DFT results

Compound, System, Theory, Remark, Overall energy of reaction per atom etched [eV]
fivefold site of ScF3(100), "reaction Sc* + 3 F* + 2 NH3(g) → Sc vacancy + ScF(NH2)2(g) + 2 HF(g) at a top Sc atom (originally bonded to 5 F), 1.62 nm² cell", ωB97M-V//r2SCAN+rVV10, r2SCAN+rVV10 missed its lab check on which materials etch; includes a rearrangement of the surface; the vacancy's form may be peculiar to r2SCAN+rVV10, 8.06
bare CoO(100), "reaction Co* + 2 HCl(g) + 2 PMe3(g) → Co vacancy holding 2 H + CoCl2(PMe3)2(g) at a top Co atom (originally bonded to 5 O), 1.42 nm² cell", RPBE//r2SCAN+rVV10, not checked against measurements; a structure isn't fully relaxed; another spin state is close in energy, -2.79
fivefold site of GaF3(01-12), "reaction Ga* + 3 F* + DME(g) → Ga vacancy + GaF3(DME)(g) (DME = 1,2-dimethoxyethane) at a top Ga atom (originally bonded to 5 F), 2.01 nm² cell", r2SCAN+rVV10, not checked against measurements, 3.16
Fe(110) carrying one adatom, "reaction Fe* + 2 HCl(g) + 2 CO(g) → FeCl2(CO)2(g) + H2(g) at the added Fe atom (originally bonded to 4 Fe), 1.44 nm² cell", r2SCAN+rVV10, not checked against measurements, -1.83
fivefold site of FeF3(01-12), "reaction Fe* + 3 F* + 3 SiCl4(g) → Fe vacancy + FeCl3(g) + 3 SiFCl3(g) at a top Fe atom (originally bonded to 5 F), 1.33 nm² cell", ωB97M-V//r2SCAN+rVV10, r2SCAN+rVV10 missed its lab check on which materials etch, 2.50
β-ZrF4(100) bearing one additional ZrF4 unit, "reaction Zr* + 4 F* + Hacnac(g) → ZrF3(acnac)(g) + HF(g) (acnac = 4-iminopent-2-en-2-olate) at the added Zr atom (originally bonded to 6 F), 1.54 nm² cell", r2SCAN+rVV10, this method missed its lab check on which materials etch, 1.88
"ZrO2(-111) (monoclinic, fluorinated surface, 18.0 F/nm²)", "reaction Zr* + 4 F* + 3 Hacnac(g) → Zr vacancy + ZrF(acnac)3(g) + 3 HF(g) (acnac = 4-iminopent-2-en-2-olate) at a top Zr atom (originally bonded to 6 F; already out on the surface, 6.4 Å from its lattice site), in a rebuilt form of the surface, 1.33 nm² cell", RPBE//r2SCAN+rVV10, "r2SCAN+rVV10 missed its lab check on which materials etch; the last uptake includes an O atom's return to its site; the surface has many rebuilt forms, and lower ones may exist; the surface is metastable, as it has a lower form", 2.56
CaF2(111), "reaction Ca* + 2 F* + H2(g) → Ca vacancy + CaHF(g) + HF(g) at a top Ca atom (originally bonded to 7 F), 1.52 nm² cell", HSE06-D3(BJ)//r2SCAN+rVV10, r2SCAN+rVV10 missed its lab check on which materials etch, 8.55